Calculated properties

Calculations on the (100) surface of SnSiO4 (P-421m) (6.7 Å film) with MACE-MPA-0 (machine-learned potential) yield a specific surface energy of 0.9 J/m².
Calculations on the (0001) facet of Nb₃S₄ (P6₃/m) (8.4-Å-thick slab) with r2SCAN+SOC (remark: doubtful: it includes the strain energy of another functional's geometry) yield a specific surface energy of 1.2 J/m².